[r2SCAN meta-GGA] BaZnCm2S5 (I4/mcm): net moment = 0.00 μB per formula unit